Computed values

Formula  Space group  Functional  Formation energy from the elements [eV atom⁻¹]
Tl2Ag2HgZn3As4Se12  C2  DFT (r2SCAN)  -0.4
LiCa4Tl3  R-3m  DFT (r2SCAN)  -0.4
Ga3GeSbAs2  Imm2  DFT (r2SCAN)  -0.3
Y2Te3S2  Cmcm  DFT (r2SCAN)  -1.4
perovskite-type RbNbO3  Amm2  DFT (r2SCAN)  -2.7
Sr4TiMo3O12  P4/mmm  DFT (r2SCAN)  -2.8
AlNb3O6  P6_322  DFT (r2SCAN)  -2.7
BaRe2Os2Si4  C2/m  BEEF-vdW  -0.2
ReTcB4  Pmma  DFT (r2SCAN)  -0.5
LiBi2  Pnnm  DFT (r2SCAN)  -0.1
Ba12Hf6Zr5TiO36  Pmmm  DFT-PBEsol  -3.4
Nb4Sn  Cmmm  DFT (r2SCAN)  -0.1
Mg3ZnO2(NO3)(OH)3  P2_1  r2SCAN+rVV10  -1.7
GaSiSb  P4_12_12  r2SCANh  0.0
TaB  Cmcm  DFT (r2SCAN)  -0.9
Li2Rh  R32  DFT (r2SCAN)  -0.1